{"compound": "AlVO4 (aluminium orthovanadate)", "space_group": "P-1, no. 2", "system": "point defect Si_{Al}, site 2i at 0.46 0.38 0.71", "method": "HSE06 hybrid DFT", "remark": "further charges may be stable", "transition level above valence band (+1/0) [eV]": 3.16, "transition level below conduction band (+1/0) [eV]": 1.56}
{"compound": "SrSnS3", "space_group": "Pnma, no. 62", "system": "point defect v_{Sn}", "method": "r2SCAN with HSE06 band edges", "transition level above valence band (+3/+2) [eV]": 0.15, "transition level below conduction band (+3/+2) [eV]": 1.46, "transition level above valence band (+2/0) [eV]": 0.84, "transition level below conduction band (+2/0) [eV]": 0.76, "transition level above valence band (0/-2) [eV]": 1.30, "transition level below conduction band (0/-2) [eV]": 0.31}